Simulation summary

- strontium cadmium platinum oxide (Sr2CdPtO6) (P21/c): DFT (r2SCAN) cadmium 4d occupation number per atom 9.9, centroid of the occupied Cd 4d PDOS (EF = 0) -7.02 eV, platinum 5d occupation number per atom 7.1, centroid of the occupied Pt 5d PDOS (EF = 0) -5.09 eV, oxygen 2p occupation number per atom 5.1, centroid of the occupied O 2p PDOS (EF = 0) -2.45 eV
- intermetallic La11Pd4Zn9 (Cmmm): DFT (r2SCAN) lanthanum 5d occupation number per atom 2.5, centroid of the occupied La 5d PDOS (EF = 0) -1.76 eV, lanthanum 4f occupation number per atom 0.2, centroid of the occupied La 4f PDOS (EF = 0) -1.40 eV, palladium 4d occupation number per atom 9.2, centroid of the occupied Pd 4d PDOS (EF = 0) -3.55 eV
- Ag3Mg2O16P5 (P2/c): DFT (r2SCAN) silver 4d occupation number per atom 9.9, centre of gravity of the occupied Ag 4d states with respect to the top of the valence band -1.17 eV, phosphorus 3p occupation number per atom 1.1, centre of gravity of the occupied P 3p states with respect to the top of the valence band -6.39 eV, oxygen 2p occupation number per atom 5.0, centre of gravity of the occupied O 2p states with respect to the top of the valence band -4.03 eV
- PdPtAg2 (P63/mmc): DFT (r2SCAN) palladium 4d occupation number per atom 9.4, centroid of the occupied Pd 4d PDOS (EF = 0) -2.19 eV, platinum 5d occupation number per atom 9.1, centroid of the occupied Pt 5d PDOS (EF = 0) -2.78 eV, silver 4d occupation number per atom 9.9, centroid of the occupied Ag 4d PDOS (EF = 0) -4.45 eV
- scandium iridium gallium silicide (Sc2Ir5GaSi2) (P4/mbm): DFT (r2SCAN) scandium 3d occupation number per atom 1.8, centroid of the occupied Sc 3d PDOS (EF = 0) -3.08 eV, iridium 5d occupation number per atom 8.1, centroid of the occupied Ir 5d PDOS (EF = 0) -3.46 eV, gallium 4s occupation number per atom 1.2, centroid of the occupied Ga 4s PDOS (EF = 0) -7.69 eV
- YBiO2Br2 (P4mm): r²SCAN+rVV10 yttrium 4d occupation number per atom 1.2, centre of gravity of the occupied Y 4d states with respect to the top of the valence band -2.83 eV, bismuth 6s occupation number per atom 1.8, centre of gravity of the occupied Bi 6s states with respect to the top of the valence band -8.16 eV, bismuth 6p occupation number per atom 1.4, centre of gravity of the occupied Bi 6p states with respect to the top of the valence band -3.48 eV
- rubidium sodium neptunium oxide (Rb2NaNp3O12) (R-3m): DFT (r2SCAN) rubidium 4p occupation number per atom 6.0, centre of gravity of the occupied Rb 4p states with respect to the top of the valence band -9.61 eV, neptunium 6d occupation number per atom 1.7, centre of gravity of the occupied Np 6d states with respect to the top of the valence band -3.54 eV, neptunium 5f occupation number per atom 3.5, centre of gravity of the occupied Np 5f states with respect to the top of the valence band -2.22 eV
- AmTaO2N (Ama2): DFT (r2SCAN) americium 6d occupation number per atom 1.0, centroid of the occupied Am 6d PDOS (EF = 0) -5.38 eV, americium 5f occupation number per atom 6.7, centroid of the occupied Am 5f PDOS (EF = 0) -0.35 eV, tantalum 5d occupation number per atom 2.6, centroid of the occupied Ta 5d PDOS (EF = 0) -5.87 eV
- TiCoNiIn (F-43m): DFT (r2SCAN) indium 5s occupation number per atom 1.2, centroid of the occupied In 5s PDOS (EF = 0) -7.02 eV, indium 5p occupation number per atom 2.8, centroid of the occupied In 5p PDOS (EF = 0) -3.43 eV
- ScZr2NiAg2Al3 (Amm2): DFT (r2SCAN) silver 4d occupation number per atom 9.6, centroid of the occupied Ag 4d PDOS (EF = 0) -5.73 eV, aluminum 3p occupation number per atom 2.6, centroid of the occupied Al 3p PDOS (EF = 0) -2.93 eV
- Sc3Ni5Ga6 (Pmmn): DFT (r2SCAN) gallium 4p occupation number per atom 2.5, centroid of the occupied Ga 4p PDOS (EF = 0) -3.43 eV
- lithium cobalt nitride (LiCoN) (Pnma): DFT (r2SCAN) cobalt 3d occupation number per atom 7.5, centre of gravity of the occupied Co 3d states with respect to the top of the valence band -2.64 eV, nitrogen 2p occupation number per atom 4.4, centre of gravity of the occupied N 2p states with respect to the top of the valence band -4.88 eV
- intermetallic Sr3Rh2Cu (R-3c): DFT (r2SCAN) rhodium 4d occupation number per atom 8.9, centroid of the occupied Rh 4d PDOS (EF = 0) -1.59 eV, copper 3d occupation number per atom 9.8, centroid of the occupied Cu 3d PDOS (EF = 0) -2.72 eV
- HLuPo (P-6m2): DFT (r2SCAN) polonium 6p occupation number per atom 4.4, centre of gravity of the occupied Po 6p states with respect to the top of the valence band -2.64 eV
- intermetallic Zr3RuIr2 (Cmmm): DFT (r2SCAN) zirconium 4d occupation number per atom 2.9, centroid of the occupied Zr 4d PDOS (EF = 0) -3.37 eV, ruthenium 4d occupation number per atom 7.4, centroid of the occupied Ru 4d PDOS (EF = 0) -2.89 eV, iridium 5d occupation number per atom 8.0, centroid of the occupied Ir 5d PDOS (EF = 0) -3.62 eV
- C2La2N4O (C2/c): DFT (r2SCAN) oxygen 2p occupation number per atom 4.8, centre of gravity of the occupied O 2p states with respect to the top of the valence band -1.84 eV, nitrogen 2p occupation number per atom 3.8, centre of gravity of the occupied N 2p states with respect to the top of the valence band -2.92 eV
- lanthanum scandium phosphide (LaSc2P3) (P-3m1): DFT (r2SCAN) lanthanum 5d occupation number per atom 2.1, lanthanum 4f occupation number per atom 0.2, centroid of the occupied La 4f PDOS (EF = 0) -1.56 eV, scandium 3d occupation number per atom 1.7, phosphorus 3p occupation number per atom 4.0, centroid of the occupied P 3p PDOS (EF = 0) -2.17 eV
- BiUTiO6 (P-31c): r²SCAN+U uranium 5f occupation number per atom 2.6, centre of gravity of the occupied U 5f states with respect to the top of the valence band -1.66 eV, titanium 3d occupation number per atom 1.9, centre of gravity of the occupied Ti 3d states with respect to the top of the valence band -4.02 eV, oxygen 2p occupation number per atom 4.8, centre of gravity of the occupied O 2p states with respect to the top of the valence band -3.29 eV
- lanthanum gold telluride (LaAuTe2) (Pm): r²SCAN+rVV10 lanthanum 5d occupation number per atom 1.9, lanthanum 4f occupation number per atom 0.2, centre of gravity of the occupied La 4f states with respect to the top of the valence band -1.61 eV, gold 5d occupation number per atom 9.7, centre of gravity of the occupied Au 5d states with respect to the top of the valence band -4.57 eV, tellurium 5s occupation number per atom 1.8
- hafnium zirconium niobium nitride (Hf2Zr3NbN6) (C2/m): DFT (r2SCAN) nitrogen 2p occupation number per atom 4.1, centroid of the occupied N 2p PDOS (EF = 0) -5.64 eV
- cesium gold fluoride (CsAuF3) (C2/m): DFT (r2SCAN) cesium 5p occupation number per atom 6.0, centre of gravity of the occupied Cs 5p states with respect to the top of the valence band -6.87 eV, gold 5d occupation number per atom 9.1, centre of gravity of the occupied Au 5d states with respect to the top of the valence band -2.51 eV, fluorine 2p occupation number per atom 5.6, centre of gravity of the occupied F 2p states with respect to the top of the valence band -3.99 eV
- N12OP6Zn4 (I-43m): DFT (r2SCAN) nitrogen 2p occupation number per atom 4.5, centre of gravity of the occupied N 2p states with respect to the top of the valence band -3.62 eV
- intermetallic CaLaZnAl (F-43m): DFT (r2SCAN) aluminum 3p occupation number per atom 2.7, centroid of the occupied Al 3p PDOS (EF = 0) -1.28 eV
- ClNaO3U (P21/m): r²SCAN+rVV10 chlorine 3p occupation number per atom 5.4, centre of gravity of the occupied Cl 3p states with respect to the top of the valence band -1.44 eV